Computed values

| compound | functional | Schottky barrier Φn [eV] |
|---|---|---|
| BaO-terminated BaSnO3 (001) (cubic perovskite type) with a Ni (111) overlayer | r²SCAN+rVV10 with HSE06 band edges | -0.07 |